Computed values

Calculations on ZnTe in F-43m (in shear on (111) along [11-2], other stresses relaxed) with r²SCAN yield a τ_true at shear strain γ = 21% of 2.72 GPa, a τ_true at shear strain γ = 24.5% of 2.95 GPa, a τ_true at shear strain γ = 28% of 3.13 GPa, a τ_true at shear strain γ = 31.5% of 3.28 GPa, a τ_true at shear strain γ = 35% of 3.42 GPa and a τ_true at shear strain γ = 38.5% of 3.56 GPa.
With RPBE, we obtain for CuBe in Pm-3m (sheared along [1-11] on (110), cell otherwise free to relax) a τ_true at shear strain γ = 19.2% of 4.57 GPa, a τ_true at shear strain γ = 20.1% of 4.60 GPa, a τ_true at shear strain γ = 21% of 4.61 GPa, a τ_true at shear strain γ = 24.5% of 4.89 GPa, a τ_true at shear strain γ = 26.2% of 5.06 GPa and a τ_true at shear strain γ = 28% of 4.94 GPa.